Computed values

| crystal | case | theory | remark | result |
|---|---|---|---|---|
| amorphous SiO2 with 4.1 OH per nm² | etch step (*O)2SiF(OH) + HCl(g) → (*O)2SiClF + H2O(g) (HCl replacing OH), at a site where one Si atom starts bonded to F at 1.59, O at 1.59, O at 1.61, O at 1.63 Å, 1.45 nm² cell | RPBE//r²SCAN+rVV10 | r2SCAN+rVV10 missed its lab check on barriers; one patch of a glass that a learned potential made; one site of one small amorphous model; the reference surface relaxed to a lower form; the surface is metastable, as it has a lower form | reaction barrier with respect to the adsorbed reactant 1.10 eV |
| H-covered Ge(111) with one adatom bound to each topmost Ge | etch step Cl2(g) → Cl (on a further Ge) + Cl (on a further Ge), with the surface's Ge-Ge and Ge-Ge parted, and Ge-H formed (the first reaction of Cl2 near the Ge-Ge back bond of (*Ge)2GeCl2; once the site has reacted with 1 HCl), 1.25 nm² cell | RPBE//r²SCAN+rVV10 | r2SCAN+rVV10 missed its lab check on barriers; a lower path may exist; another bond may react more easily | reaction barrier measured from the adsorbed initial state 0.58 eV; ΔE‡ measured from the separated reactants 0.78 eV; backward activation energy E<sub>a</sub>,b 1.19 eV; overall barrier height (largest energy of any state relative to any preceding state) 0.78 eV |
| Si(100)-2×1 with the dangling bond of every dimer atom saturated by one F | etch step (*Si)2SiF2 + Br2(g) → (*Si)SiBrF2 + *SiBr (Br2 breaking the Si-Si back bond; once the site has reacted with 1 F2), 1.18 nm² cell | rev-vdW-DF2//r²SCAN+rVV10 | r2SCAN+rVV10 missed its lab check on barriers; a lower path may exist | reaction barrier measured from the adsorbed initial state 0.52 eV; ΔE‡ measured from the separated reactants 0.28 eV; backward activation energy E<sub>a</sub>,b 1.56 eV; overall barrier height (largest energy of any state relative to any preceding state) 0.52 eV |